Simulation summary

DFT-PBEsol gives the (0001) surface of Mg2Sc3Pd4 (P-3m1) (8.7 Å film) a work function of 2.8 eV.

rev-vdW-DF2 gives Rh26Zr (Fm-3m, No. 225) a density of states within about 0.4 eV of the Fermi level of 1.345 states/eV per atom.

r2SCAN+D3(BJ) predicts that Bi substituting for S (next to 1 Mo and 2 Ti) in TiMo3S2Se6 (Cm) (1 in 4) has a lattice constant a of 27.05 Å, a lattice constant b of 3.292 Å, a lattice constant c of 5.689 Å, a mean distance from the doped site to its 3 nearest neighbours of 3.001 Å and a change in volume per atom of 2.397 %.

r2SCAN0 gives a Se atom occupying an O lattice site in IrRb2O2F4 (C2/m, No. 12) (1/8 substitution) (remark: doubtful) a calculated widest gap near the Fermi level of 2.719 eV.

DFT-PBEsol gives Al2Pd5La (I4/mmm, No. 139) a lowest optical phonon at the zone centre (negative if imaginary) of 83.12 cm⁻¹.

DFT-r2SCAN predicts that the (110) facet of AuMgSr2 (P4/mmm, No. 123) (d_slab = 16.1 Å) has a mean distance to the nearest neighbour of 3.287 Å, a distance between the film's outermost nuclei of 13.78 Å and a shortest distance between two atoms of 3.123 Å.

r2SCANh gives 9R perovskite barium metasilicate a calculated band gap of 5.3 eV.

DFT-r2SCAN gives Sr2Ir2GaGe (P4mm) a density of states within about 0.4 eV of the Fermi level of 0.459 states/eV per atom.

HSE03 predicts that the (001) facet of NiPtFe (C2, No. 5) (d_slab = 10.6 Å) (remark: doubtful: the run may have ended in a false, metastable or unconverged electronic or spin state) has a density of states within about 0.2 eV of the Fermi level of 0.377 states/eV per atom, a spin polarisation near the Fermi level of -29.59 % and a largest spin moment on one atom of 3.592 μB.

AM05 gives the (11-20) surface of LaZnSi (P-6m2) (4.2 Å film) a density of states within about 0.2 eV of the Fermi level of 1.004 states/eV per atom.

r2SCAN+D3(BJ) gives a 2D sheet of ordered Hf0.4Zr0.6Se1.4Te0.6 (Cm, No. 8) (2 layers thick) (remark: doubtful: the gap is so narrow that the bands may be crossed or inverted) a calculated band gap of 0.1 eV.

DFT-HSE06 predicts that a B atom occupying a Si lattice site in Ag2BaSiSTe3 (Cm, No. 8) (1/4 substitution) has a substitution energy of 1.7 eV.

SevenNet-0 (machine-learned potential) gives the (10-10) facet of SnIn6Au2 (P-3m1, No. 164) (d_slab = 8.0 Å) a surface energy of 0.4 J/m2.

DFT-r2SCAN gives the (110) surface of Ca2Pd2Au3 (C2/m) (12.0 Å film) a surface energy of 1.1 J/m2.

DFT-HSE06 gives the (110) facet of Ti3NSe (Cmcm, No. 63) (d_slab = 12.2 Å) a density of states within about 0.2 eV of the Fermi level of 0.371 states/eV per atom.

DFT-HSE06 predicts that the (11-20) facet of Cu2UP2 (P-3m1, No. 164) (d_slab = 5.8 Å) has a largest spin moment on one atom of 1.995 μB.

DFT-PBEsol predicts that the (001) facet of Ti2HfSb (Cmcm, No. 63) (d_slab = 5.9 Å) has a density of states within about 0.2 eV of the Fermi level of 1.621 states/eV per atom.

N12 gives Zn substituting for In in V4InC2Sb (P-6m2) (1 in 4) (remark: doubtful: it includes the strain energy of another functional's geometry) a substitution energy of 0.1 eV.

DFT-r2SCAN gives an In atom occupying a Sn lattice site (site 1 of 3) in Sn7Fe5 (I4mm, No. 107) (1/21 substitution) a density of states within about 0.4 eV of the Fermi level of 0.511 states/eV per atom, a spin polarisation near the Fermi level of -16.91 %, a net spin moment of the cell of 36.79 μB and a largest spin moment on one atom of 2.721 μB.

r2SCAN+SOC predicts that HfTa4Si3 (I4/mcm) has a density of states within about 0.4 eV of the Fermi level of 0.525 states/eV per atom.

DFT-PBEsol predicts that Al3Ag3Cu (R3, No. 146) has a volume of 15 Å³/atom.

DFT-r2SCAN predicts that a Ge atom occupying a C lattice site (next to 4 Si) in TiTa2Si2C5 (P3m1, No. 156) (1/15 substitution) has a density of states within about 0.4 eV of the Fermi level of 0.280 states/eV per atom.

SevenNet-0 (machine-learned potential) gives ordered Sn0.5Ge0.5 (Cm, No. 8) a volume of 30 Å³/atom.

rev-vdW-DF2 gives the (11-20) facet of ordered Hf0.5Ti0.5Pd2Al (P-6m2, No. 187) (d_slab = 10.6 Å) a work function of 4.6 eV.

DFT-HSE06 gives ordered Cs0.5Rb0.5MnBr3 (P-6m2, No. 187) (remark: not the ground state) a magnetic moment of 1.0 μB/atom.

SOGGA gives the (100) facet of Co2Fe3Mn (Cmmm, No. 65) (d_slab = 7.9 Å) (remark: doubtful: it includes the strain energy of another functional's geometry) a surface energy of 2.9 J/m2.

GLLB-SC gives ScSb3Se4S2 (Pm) an electron effective mass of 0.35 m_e.

DFT-PBEsol predicts that PdCo3Fe4 (I4/mmm, No. 139) has a volume of 12 Å³/atom.

DFT-r2SCAN gives a neutral Sc vacancy (site 1 of 2) in Sc4TiN5 (I4/mmm) (50-atom cell) a density of states within about 0.4 eV of the Fermi level of 0.090 states/eV per atom.

PET-OMat-S (machine-learned potential) gives the (11-20) facet of TlNdS2 (R-3m, No. 166) (d_slab = 4.1 Å) a surface energy of 0.4 J/m2.

DFT-r2SCAN predicts that the (100) surface of Nb2Rh5Pt5 (C2/m) (15.6 Å film) has a surface energy of 2.4 J/m2.

DFT-PBEsol predicts that the (100) facet of CoLaSb2 (P4/nmm, No. 129) (d_slab = 6.5 Å) has a largest spin moment on one atom of 0.209 μB.